{"compound": "Y4Si3", "space_group": "I-43d", "method": "DFT-HSE06", "theoretical band gap [eV]": 0.00}
{"compound": "CdGaAsS", "space_group": "Pmm2", "method": "DFT-HSE06", "theoretical band gap [eV]": 1.18}
{"compound": "Na4ZnGa12P10", "space_group": "I-43m", "method": "DFT-HSE06", "theoretical band gap [eV]": 1.04}
{"compound": "CaGa2AlON3", "space_group": "P3m1", "method": "DFT-r2SCAN", "theoretical band gap [eV]": 3.04}
{"compound": "La4Sc3AlO12", "space_group": "P-1", "method": "DD-RSH-CAM with spin-orbit coupling", "theoretical band gap [eV]": 7.14}
{"compound": "Lu2Sc4SiS5", "space_group": "Cmcm", "method": "DFT-r2SCAN", "theoretical band gap [eV]": 0.00}
{"compound": "LaRh2Be3", "space_group": "P6/mmm", "method": "DFT (LDA)", "theoretical band gap [eV]": 0.00}
{"compound": "K2CdSiSe4", "space_group": "Pca21", "method": "DFT-HSE06", "theoretical band gap [eV]": 3.02}